1. Co3Ga4 (R-3m), Ru substituting for Co (11-fold site), 1 in 12: r2SCAN density of states within about 0.4 eV of the Fermi level 0.670 states/eV per atom